## ZrNiPdAl5 (I4mm, #107)
r²SCAN results
avg. Bader vol. (Zr): 16.5 Å³
avg. Bader vol. (Ni): 18.6 Å³
avg. Bader vol. (Pd): 24.6 Å³
avg. Bader vol. (Al): 12.3 Å³

## K(IF5)2(HF2) (I4/mcm)
r²SCAN results
c-axis hole effective mass: 4.9 m_e